First-principles data

CsAu3Se2 [P-3m1, #164], -2.25% equibiaxial strain in (10-10) | PBEsol | total (electronic + ionic) dielectric constant 9.6
Sc2InAlO6 [R3, #146], at 4 gigapascals | PBEsol | total (electronic + ionic) dielectric constant 15.3
TiHfO4 [F-43m, #216], in the unit cell of GeHfO4 | PBEsol | total (electronic + ionic) dielectric constant 4.5; vs expt.: unstrained TiHfO4 (Pbcn): static permittivity 33.3 (ceramic, quenched (high) form)
wurtzite CdTe [P63mc] | PBE (remark: doubtful) | total (electronic + ionic) dielectric constant 12.2; vs expt.: CdTe (zincblende, F-43m): static permittivity 10.2 (300 K)